Simulation summary

ωB97M-V/SMD//B3LYP-D4 gives the first transition state for Ga-O bond cleavage by HF with H3O⁺ in the Ga2O3 cluster model GaF2(H2O)-OGa(OH)2(H2O) in water (3 further explicit waters, etchant at 1 mol/L, its parts already together, a path on which the metal first binds the new group; at this point: Ga-F forms and H transfer) a WBI(Ga–O_leaving) of 0.52, an IAO partial charge of the central Ga of 1.50 e, an IAO charge on the leaving O of -0.80 e and a forming-bond Ga–F Wiberg index of 0.11. ωB97M-V/SMD//B3LYP-D4 gives the transition state in the aqueous cleavage of the Ga-O bond of Ga(OH)F(H2O)-OGa(OH)2(H2O) (a cluster model of Ga2O3) by acid hydrolysis with H3O⁺ (3 further explicit waters, etchant at 1 mol/L, hydrolysis; at this point: Ga-O breaks) a WBI(Ga–O_leaving) of 0.11, an IAO partial charge of the central Ga of 1.45 e and an IAO charge on the leaving O of -0.84 e. ωB97M-V/SMD//B3LYP-D4 predicts that the intermediate in the aqueous cleavage of the Ga-O bond of GaF2(H2O)-OGa(OH)2(H2O) (a cluster model of Ga2O3) by HF (3 further explicit waters, etchant at 1 mol/L, a path on which the metal first binds the new group; at this point: with the bond whole and a new group other than water on the metal) has a WBI(Ga–O_leaving) of 0.46, an IAO partial charge of the central Ga of 1.46 e and an IAO charge on the leaving O of -0.81 e. ωB97M-V/SMD//B3LYP-D4 gives the third transition state in the aqueous cleavage of the Ga-O bond of Ga(OH)2(H2O)-OIn(OH)2(H2O) (a cluster model of an oxide of In, Ga, Zn or Sn, such as IGZO or ITO) by oxalic acid (3 further explicit waters, etchant at 1 mol/L, a path on which the metal first binds the new group; at this point: Ga-O breaks) a WBI(Ga–O_leaving) of 0.06, an IAO partial charge of the central Ga of 1.39 e and an IAO charge on the leaving O of -0.69 e. ωB97M-V/SMD//B3LYP-D4 predicts that the third transition state in the aqueous cleavage of the Ga-O bond of [Ga(OH)3-OSi(OH)3]⁻ (a cluster model of a silicate of Ga) by H2O2 (keeping its O-O bond) (3 further explicit waters, etchant at 1 mol/L, a path on which the metal first binds the new group; at this point: Ga-O breaks) has a WBI(Ga–O_leaving) of 0.13, an IAO partial charge of the central Ga of 1.32 e and an IAO charge on the leaving O of -0.89 e. ωB97M-V/SMD//B3LYP-D4 predicts that the first transition state in the aqueous cleavage of the Ga-O bond of [Ga(OH)3-OSi(OH)3]⁻ (a cluster model of a silicate of Ga) by HF (3 further explicit waters, etchant at 1 mol/L, a path on which the metal first binds the new group; at this point: Ga-F forms) has a WBI(Ga–O_leaving) of 0.62, an IAO partial charge of the central Ga of 1.33 e, an IAO charge on the leaving O of -1.03 e and a forming-bond Ga–F Wiberg index of 0.11. ωB97M-V/SMD//B3LYP-D4 gives the second intermediate in the aqueous cleavage of the Ga-O bond of Ga(OH)2(H2O)-OGa(OH)2(H2O) (a cluster model of Ga2O3) by HF2⁻ with NH4⁺ (3 further explicit waters, etchant at 1 mol/L, its parts already together, a path on which the metal first binds the new group; at this point: with the bond whole and a new group other than water on the metal) a WBI(Ga–O_leaving) of 0.49, an IAO partial charge of the central Ga of 1.39 e and an IAO charge on the leaving O of -0.84 e. ωB97M-V/SMD//B3LYP-D4 predicts that the first transition state in the aqueous cleavage of the Ga-O bond of Ga(OH)2(H2O)-OGa(OH)2(H2O) (a cluster model of Ga2O3) by oxalic acid (3 further explicit waters, etchant at 1 mol/L, a path on which the metal first binds the new group; at this point: Ga-O forms) has a WBI(Ga–O_leaving) of 0.50, an IAO partial charge of the central Ga of 1.41 e, an IAO charge on the leaving O of -0.84 e and a forming-bond Ga–O Wiberg index of 0.04.